First-principles data

1. Ta2Nb2AsP7 (P1): r2SCAN ΔE_f -0.73 eV atom⁻¹
2. Y3RhZn2 (P4/mmm), Zn_Y^{0} defect (14-fold site), 24-atom cell: LDA density of electronic states g(E) within roughly 0.4 eV on either side of the Fermi level 0.711 states/eV per atom
3. Sr2CrN3 (P-1), La_Sr defect (site 1 of 2), 1 in 12: PET-OMat-S (machine-learned potential) substitutional energy -0.76 eV
4. RuGeSi (001) surface (P4/nmm), 10.7 Å film: BLYP surface energy γ 0.56 J/m^2